{"formula": "CSe2", "sg": "Cmce", "xc": "r²SCAN+rVV10", "heat of formation [eV per atom]": 0.68}